formula & space group & system & functional & remark & result \\
\hline
B2 NiAl & Pm-3m & -1.5% biaxial strain in the (111) plane & EAM (force field) & - & E_strained − E_unstrained 6.018 meV atom⁻¹; half-trace of the in-plane stress tensor (compression negative) -5.809 GPa \\
MoSe2 & - & 2D sheet, strained +1% along both in-plane axes & DFT-PBE & - & E_strained − E_unstrained 2.414 meV atom⁻¹; average in-plane stress (tensile positive) 1.295 N/m \\
tetragonal Mo5RuAl2 & P-4m2, tetragonal & biaxial ε_∥ = -0.8%, (110) plane & SevenNet-0 (machine-learned potential) & - & E_strained − E_unstrained 2.107 meV atom⁻¹; half-trace of the in-plane stress tensor (compression negative) -2.834 GPa \\
orthorhombic YSc4N5 & Immm, orthorhombic & biaxial ε_∥ = -1.5%, (001) plane & DFT-PBE & - & E_strained − E_unstrained 7.918 meV atom⁻¹; half-trace of the in-plane stress tensor (compression negative) -6.780 GPa \\
lonsdaleite (C) & P63/mmc, hexagonal & biaxial ε_∥ = -1.5%, (10-10) plane & DFT-PBE & - & E_strained − E_unstrained 10.74 meV atom⁻¹; half-trace of the in-plane stress tensor (compression negative) -20.02 GPa \\
ZnTe & - & biaxial ε_∥ = +2%, (111) plane & DFT (LDA) & - & E_strained − E_unstrained 6.773 meV atom⁻¹; half-trace of the in-plane stress tensor (compression negative) 2.186 GPa \\
orthorhombic Ga3AlP4 & Pmm2, orthorhombic & uniaxially strained by -2% along [001] & PET-OMat-S (machine-learned potential) & - & E_strained − E_unstrained 2.311 meV atom⁻¹; uniaxial stress (tension positive) -1.716 GPa \\
trigonal Cd6S5Se & P3m1, trigonal & biaxial ε_∥ = +0.8%, (10-10) plane & optB88-vdW & - & E_strained − E_unstrained 0.698 meV atom⁻¹; half-trace of the in-plane stress tensor (compression negative) 0.541 GPa \\
Ta3AlC2 & P63/mmc & -1% biaxial strain in the (0001) plane & PET-OMAD-S (machine-learned potential) & - & E_strained − E_unstrained 2.965 meV atom⁻¹; half-trace of the in-plane stress tensor (compression negative) -3.763 GPa \\
rhombohedral Mg4SiGe & R-3m, rhombohedral & biaxial ε_∥ = +0.8%, (0001) plane & PET-MAD-S 1.6 (machine-learned potential) & - & E_strained − E_unstrained 1.127 meV atom⁻¹; half-trace of the in-plane stress tensor (compression negative) 1.043 GPa \\
GaBP2 & R3m & -1% uniaxial strain along [0001] & rSCAN & - & E_strained − E_unstrained 1.476 meV atom⁻¹; uniaxial stress (tension positive) -2.815 GPa \\
monoclinic Pb4SSeTe2 & C2/m, monoclinic & uniaxially strained by +0.75% along [100] & DFT (LDA) & - & E_strained − E_unstrained 0.233 meV atom⁻¹; uniaxial stress (tension positive) 0.357 GPa \\
monoclinic Y3AlO6 & Cm, monoclinic & biaxial ε_∥ = +2.4%, (001) plane & PET-OMAD-S (machine-learned potential) & - & E_strained − E_unstrained 6.113 meV atom⁻¹; half-trace of the in-plane stress tensor (compression negative) 2.322 GPa \\
monoclinic SiGe5N8 & Pm, monoclinic & biaxial ε_∥ = +1.5%, (010) plane & DFT-PBEsol & - & E_strained − E_unstrained 6.632 meV atom⁻¹; half-trace of the in-plane stress tensor (compression negative) 6.239 GPa \\
HfTiO4 & P2/c & +1% uniaxial strain along [001] & MACE-MPA-0 (machine-learned potential) & - & E_strained − E_unstrained 0.809 meV atom⁻¹; uniaxial stress (tension positive) 2.281 GPa \\
Nb2AlC MAX phase & P63/mmc & -0.75% biaxial strain in the (0001) plane & PET-OMat-S (machine-learned potential) & - & E_strained − E_unstrained 1.203 meV atom⁻¹; half-trace of the in-plane stress tensor (compression negative) -1.754 GPa \\
L12 MnNi3 & Pm-3m, cubic & biaxial ε_∥ = -1.5%, (001) plane & SevenNet-l3i5 (machine-learned potential) & - & E_strained − E_unstrained 3.189 meV atom⁻¹; half-trace of the in-plane stress tensor (compression negative) -3.096 GPa \\
orthorhombic RuTe2 & - & uniaxially strained by +1.2% along [100] & TPSS & - & E_strained − E_unstrained 1.314 meV atom⁻¹; uniaxial stress (tension positive) 1.517 GPa \\
Ti2CSn MAX phase & - & applied [11-20]–[1-100] shear of +1.5% & DFT-r2SCAN & - & E_strained − E_unstrained 0.961 meV atom⁻¹; shearing stress (τ) 1.409 GPa \\
MnCoNi6 & P4/mmm & +1.6% biaxial strain in the (001) plane, other dimensions held & AM05 & doubtful: it includes the strain energy of another functional's geometry & E_strained − E_unstrained 10.33 meV atom⁻¹ \\
tetragonal Li2CdSiTe4 & I-4, tetragonal & applied [100]–[001] shear of +6.75% & DFT-HSE06 & doubtful: it includes the strain energy of another functional's geometry & E_strained − E_unstrained 7.710 meV atom⁻¹ \\
orthorhombic Ca2Si & - & applied [100]–[010] shear of +3.6% & PET-OMAD-S (machine-learned potential) & - & E_strained − E_unstrained 3.745 meV atom⁻¹; shearing stress (τ) 1.266 GPa \\
InGaAl2N4 & P3m1 & +1% biaxial strain in the (11-20) plane & SevenNet-0 (machine-learned potential) & - & E_strained − E_unstrained 2.492 meV atom⁻¹; half-trace of the in-plane stress tensor (compression negative) 3.256 GPa \\
Ba2ZrTiO6 & Fm-3m & +1% uniaxial strain along [110] & rigid-ion Morse (force field) & - & E_strained − E_unstrained 0.992 meV atom⁻¹; uniaxial stress (tension positive) 2.303 GPa \\
LuLaTe6 & - & 2D sheet, strained +2.4% along both in-plane axes & PET-OMAD-S (machine-learned potential) & - & E_strained − E_unstrained 13.35 meV atom⁻¹; average in-plane stress (tensile positive) 3.537 N/m \\
TiCrCSi & R3m & -4.5% uniaxial strain along [0001], other dimensions held & MACE-MPA-0 (machine-learned potential) & - & E_strained − E_unstrained 23.75 meV atom⁻¹; uniaxial stress (tension positive) -13.83 GPa \\
monoclinic W3Mo5 & C2, monoclinic & biaxial ε_∥ = -1.2%, (001) plane & DFT-r2SCAN & doubtful & E_strained − E_unstrained 7.390 meV atom⁻¹ \\
orthorhombic K2NaGaAs2 & Ibam, orthorhombic & (001)-plane biaxial strain: -3%, cell clamped out of plane & PET-OMat-S (machine-learned potential) & - & E_strained − E_unstrained 8.366 meV atom⁻¹; half-trace of the in-plane stress tensor (compression negative) -1.738 GPa \\
monoclinic Zn3CdS2SeTe & Cm, monoclinic & (001)-plane biaxial strain: +1.5%, cell clamped out of plane & DFT-r2SCAN & - & E_strained − E_unstrained 4.253 meV atom⁻¹; half-trace of the in-plane stress tensor (compression negative) 2.004 GPa \\
trigonal Si3CGe2 & P3m1, trigonal & biaxial ε_∥ = +1.5%, (0001) plane & PET-OMat-S (machine-learned potential) & - & E_strained − E_unstrained 4.478 meV atom⁻¹; half-trace of the in-plane stress tensor (compression negative) 2.613 GPa \\
rhombohedral In3Al2P5 & R3m, rhombohedral & uniaxially strained by +0.8% along [0001] & GFN1-xTB (tight binding) & - & E_strained − E_unstrained 0.481 meV atom⁻¹; uniaxial stress (tension positive) 0.784 GPa \\
orthorhombic Cs2LiSbBr6 & Amm2, orthorhombic & applied [001]–[100] shear of +2.25% & DFT-PBE & - & E_strained − E_unstrained 0.256 meV atom⁻¹; shearing stress (τ) 0.106 GPa \\